According to PBEsol ΔSCF on r2SCAN geometries, Ca on Al's site next to Si on Al's site in α-Al2O3 (space group R-3c) (charge -2, atom: Ca with 6 O at 2.06 to 2.34 Å, part of the defect) (remark: such values missed their lab check, which had only other elements) has a ΔEB(Ca 2p) relative to Ca_Al (q = -1) of -0.18 eV.